First-principles data

| Formula | Space group | System | Functional | Remark | Result | experimental value |
|---|---|---|---|---|---|---|
| monoclinic Y2Si2O7 | P2_1/m | - | r2SCAN | doubtful | hole effective mass m_h* harmonically averaged over directions 4.470 m0 | - |
| tetragonal Hf3SiO8 | I-42m | - | r2SCAN | doubtful: the cell is unstable against strain in DFT | elastic stiffness c11 363.8 GPa; elastic stiffness c12 266.6 GPa; elastic stiffness c13 137.1 GPa; elastic stiffness c33 368.4 GPa; elastic stiffness c44 -7.86 GPa | - |
| tetragonal AlSnFe | I4mm | - | PBEsol | - | calculated band-gap energy 0.00 eV | - |
| Ta3Si5C8 | P3m1 | - | PBEsol | - | formation enthalpy 0.03 eV atom⁻¹ | - |
| AsS | P-3m1 | - | HSE06+D3(BJ) | - | calculated band-gap energy 0.37 eV | AsS (realgar, P21/c): band gap = 2.5 eV |
| monoclinic InCs2Sb | P2_1/m | uniaxial strain ε = -0.5% along [010] | r2SCAN | - | calculated minimum direct band gap 0.562 eV | - |
| orthorhombic GaAsO4 | C222_1 | - | PBEsol | - | K_0 16 GPa | - |
| Ta3CrW2C3 | P3m1 | - | MACE-MPA-0 (machine-learned potential) | - | K_0 286 GPa | - |
| thortveitite-type In2Ge2O7 | C2/m | - | PBE0 | - | calculated band-gap energy 4.53 eV | band gap = 4.43 eV |
| trigonal SnAgSb | P3m1 | - | r2SCAN | - | DOS within ~0.2 eV of E_F 0.421 states/eV per atom; avg. Fermi velocity v_F 8.556 10⁵ m/s | - |
| tetragonal MgSnS2 | I-42d | - | WC | - | m_e* 0.52 m0 | - |
| Cd2Zn4S5Te | P3 | - | PBEsol | - | formation enthalpy -0.68 eV atom⁻¹ | - |
| tetragonal In4AuY5 | P4/mmm | - | AM05 | - | DOS within ~0.2 eV of E_F 0.723 states/eV per atom | - |
| monoclinic AgAuGe4P4 | P2/c | - | PBEsol | - | density 6.327 g/cm3; average nearest-neighbour interatomic distance 2.367 Å; unit-cell parameter a 6.381 Å; lattice parameter b 3.941 Å; cell length c 16.09 Å; β (conventional cell) 111.1 deg | - |
| tetragonal Au2SrP2 | I4/mmm | - | RPA@r2SCAN | - | formation enthalpy -0.41 eV atom⁻¹ | - |
| rhombohedral Hg2Mg2SSe3 | R3m | - | PBEsol | - | K_0 51 GPa | - |
| cubic GaTl3Ni4Mn4Nb4 | P-43m | - | PBEsol | not the ground state | K_0 103 GPa | - |
| rhombohedral MgNdPO | R-3m | - | PBEsol | - | unit-cell parameter a 4.047 Å; cell length c 30.91 Å; density 4.897 g/cm3; average nearest-neighbour interatomic distance 2.384 Å; shortest Mg–neighbor distance in the first coordination shell 2.474 Å; longest center-to-vertex distance in the Mg coordination polyhedron 2.994 Å | - |
| BaRh3Zn2 | P6/mmm | -3.6% biaxial strain in the (0001) plane, other dimensions held | OFR2 | - | calculated band-gap energy 0.00 eV | - |
| Co2Cu | I4/mcm | - | EAM (force field) | - | wavenumber of the lowest-lying optical phonon at the Brillouin zone centre (negative if imaginary) -70.55 1/cm | - |
| rhombohedral TiSHBr | R3m | - | LDA | - | m_e* 1.30 m0 | - |
| triclinic Al4Se4BrClI2 | P1 | in the Al4Te4BrClI2 lattice | HSE06+D3 | - | calculated minimum direct band gap 2.781 eV | - |
| monoclinic Lu4PAsSb2 | P2/m | - | r2SCAN-L | doubtful: it includes the strain energy of another functional's geometry | formation enthalpy -1.37 eV atom⁻¹ | - |
| tetragonal SnIn4Ni3 | P4mm | - | TPSS | doubtful: it includes the strain energy of another functional's geometry | formation enthalpy -0.09 eV atom⁻¹ | - |